When a neutral Pb vacancy (next to 4 S and 2 Se) in Pb4S3Se [P-1] (32-atom cell, from the pure elements) is calculated with r2SCAN (remark: doubtful), the defect formation energy is 2.38 eV.
We ran PBEsol on the (100) facet of Nb2W2Mo3 [C2/m] (14.9 Å thin film) and found that its E_surf is 3.40 J m-2.
We ran r²SCAN+SOC on a neutral Ga vacancy (site 2 of 4) in Ga2Al2AsSb3 [Pm] (32-atom cell) and found that its calculated largest energy gap near the Fermi level is 0.325 eV and its calculated occupied-unoccupied gap is 0.000 eV.
We ran r2SCAN on Cl substituting for O (5-fold site) in Ba2YZrO6 [C2/m] (1 in 18) and found that its length of lattice vector a is 10.74 angstrom, its b lattice parameter is 6.023 angstrom, its lattice parameter c is 6.115 angstrom, its average of the 2 shortest interatomic distances from the doping site is 2.571 angstrom and its lattice volume change on a per-atom basis is 2.978 %.
We ran r2SCAN on a sheet of Hf2S3Te [C2/m] (3 layers) (remark: doubtful) and found that its E_vac − E_CBM is 5.05 eV.
When KMnSbI6 [P312] is calculated with HISS, the calculated band gap E_g is 3.34 eV.
When SrAu2Ga [P6_3/mmc] is calculated with PET-OMAD-S (machine-learned potential), the lowest zone-center optical phonon frequency (negative if imaginary) is 36.76 cm^-1.
We ran PBEsol on Al2GeTe [I-42d] and found that its elastic stiffness coefficient c13 is 40.25 GPa, its elastic stiffness coefficient c33 is 82.48 GPa, its elastic stiffness coefficient c44 is 36.50 GPa, its Poisson's ratio (Voigt–Reuss–Hill average) is 0.273, its polycrystalline longitudinal sound velocity is 4.815 km s⁻¹ and its transverse elastic wave velocity in the polycrystal is 2.689 km s⁻¹.
When the (100) facet of TlSbF6 [C2/m] (7.6 Å thin film) is calculated with HSE06, the ionisation energy is 9.50 eV.
When the point defect In_{Al} in a sheet of AlAsSiS (1/12 substitution) is calculated with GAM (remark: doubtful), the ionisation energy is 5.70 eV.
We ran HSE06 on Ba substituting for Ca in CaHfPd6 [P4/mmm] (1 in 4) and found that its electronic DOS in a window of about ±0.4 eV centered on the Fermi energy is 0.218 states/eV per atom.
We ran LDA on the (100) facet of HfWO4 [P4/nmm] (7.1 Å thin film) (remark: doubtful: the cells may differ in a second way, such as a distortion that only some of them made, so their differences needn't come from the stated change) and found that its electronic DOS in a window of about ±0.2 eV centered on the Fermi energy is 0.340 states/eV per atom.
We ran HSE12 on the point defect Au_{Zn} (site 1 of 4) in ordered Cd0.375Hg0.125Zn0.5S [Pm] (1/8 substitution) and found that its calculated occupied-unoccupied gap is 0.000 eV.
When the (11-20) facet of YNi2CuGa4 [R-3m] (8.1 Å thin film) is calculated with r²SCAN+rVV10 (remark: doubtful), the electronic DOS in a window of about ±0.2 eV centered on the Fermi energy is 0.422 states/eV per atom.
We ran PBEsol on ordered Zn0.3Cd0.1Hg0.6S0.4Te0.6 [Pm] and found that its calculated band gap E_g is 0.00 eV.
When Ru5Co [P-3m1] is calculated with LDA, the electronic DOS in a window of about ±0.4 eV centered on the Fermi energy is 0.962 states/eV per atom, the near-E_F spin polarization is -2.55 % and the maximum site-projected spin moment is 0.954 Bohr magnetons.